According to optB88-vdW//rev-vdW-DF2, the reaction TiCpCl3* + Si* → TiCpCl2* + SiCl* on Si-terminated C54-TiSi2(111) precovered with 8.8 Si per nm² (surface cell area 1.82 nm²) (remark: the same calculation in rev-vdW-DF2 missed its lab check on clean surfaces' barriers; the saddle has no imaginary mode on a rigid slab; the surface itself rearranges; the search may have missed a lower arrangement of the layer) has an activation barrier from the separately adsorbed reactants of 1.22 eV.
According to r2SCAN+rVV10//rev-vdW-DF2, the reaction Ru(EtCp)(dmpd)* + O* → Ru(EtCp)* + CH3C(CH2)CHC(CH3)CH2O* on Ru(0001) precovered with 5.0 O per nm² (1.59 nm² cell, dmpd: 2,4-dimethylpentadienyl) (remark: the same calculation in rev-vdW-DF2 missed its lab check on clean surfaces' barriers; the path may rise further; only an estimate, as no saddle converged) has an activation barrier from the separately adsorbed reactants of 3.08 eV.
At the optB88-vdW//rev-vdW-DF2 level, the reaction Ni(acac)* + H* → Ni* + Hacac* on Al-terminated Ni2Al3(10-11) (Hacac: acetylacetone (enol), acac: acetylacetonate) (remark: the same calculation in rev-vdW-DF2 missed its lab check; the barrier may be far too high, as the path may not begin at the reactant's lowest pose; only an estimate, as no saddle converged) shows an activation barrier from the separately adsorbed reactants of 2.11 eV.
At the optB88-vdW//rev-vdW-DF2 level, MoO2Cl2* + B* → MoO2Cl* + BCl* over Mo(321) at an B precoverage of 16.2 per nm² (surface cell area 1.11 nm²) (remark: the same calculation in rev-vdW-DF2 missed its lab check on clean surfaces' barriers; it may split as it lands; the barrier may be far too high, as the path may not begin at the reactant's lowest pose; the surface itself rearranges; the layer rearranges into a higher form than its reference, and a lower one may exist; the search may have missed a lower arrangement of the layer) shows an activation barrier from the separately adsorbed reactants of 1.40 eV.